ZnMoH6 (space group R-3m)
functional: N12
remark: doubtful: it includes the strain energy of another functional's geometry
E_form: 0.50 eV per atom

cubic La3Au3Sb4 (space group I-43d)
functional: r2SCAN+D4
E_form: -1.10 eV per atom